{"formula": "H-capped InP(001)-2×2", "case": "neutral Bi atom on P's site, dimers with one H each, 1.39 nm² simulation cell", "xc": "r2SCAN+rVV10", "mean length of the Bi atom's bonds to the host (in the top atomic layer (a covered site)) [Å]": 2.83, "mean length of the Bi atom's bonds to the host (in the top atomic layer (a threefold site next to one anion)) [Å]": 2.83, "mean distance from Bi in the third atomic layer to its bonded host neighbours [Å]": 2.85, "mean length of the Bi atom's bonds to the host (in the fifth atomic layer) [Å]": 2.80, "mean length of the Bi atom's bonds to the host (in the seventh atomic layer) [Å]": 2.81, "mean length of the Bi atom's bonds to the host (in the ninth atomic layer) [Å]": 2.79}
{"formula": "Si(110):H", "case": "neutral Bi atom on Si's site, surface supercell of 1.25 nm²", "xc": "r2SCAN+rVV10", "average length of the bonds to the host lattice formed by bismuth in the topmost atomic plane [Å]": 2.85, "mean Bi–host bond distance with Bi in the 2nd atomic layer [Å]": 2.68, "mean distance from Bi in the third atomic layer to its bonded host neighbours [Å]": 2.65, "mean length of the Bi atom's bonds to the host (in the fourth atomic layer) [Å]": 2.65, "average Bi–host bond length for Bi in the sixth atomic layer [Å]": 2.64, "mean length of the Bi atom's bonds to the host (in the top atomic layer, without that site's H) [Å]": 2.67}